First-principles data

Formula & Space group & System & Functional & Result \\
\hline
Hf$_{4}$CS & P6$_{3}$/mmc & - & DFT-r2SCAN & atomic volume 17.7 Å³/atom \\
SiC: 4H-SiC with 3 H added and 1 Si removed, in charge state +1, structure 216d56 & - & - & PBEsol & energy relative to the starting structure -9.35 eV \\
ε-hafnium(II) hydride & I4/mmm & - & r2SCAN, for its lowest face & E$_{surf}$ 1.41 J/m2; work function Φ 3.67 eV \\
Ba3Nb8O13 & I4/mmm & compare: mixture & RPBE against the same mixture & RPBE formation energy with respect to the mixture of competing phases 33 meV/atom \\
NaTlBeF$_{4}$ & I-4 & - & DFT-r2SCAN & heat of formation -2.87 eV per atom \\
Ac2CuSiH3 & R3m & - & DFT-r2SCAN & heat of formation -0.64 eV per atom \\
Na$_{8}$(O$_{2}$)(PO$_{4}$)$_{2}$ & C2 & - & DFT-PBEsol & atomic volume 13.6 Å³/atom \\
BaNiP & Pnma & (100) slab, treated as non-magnetic & DFT-r2SCAN & surface energy σ 0.80 J/m2 \\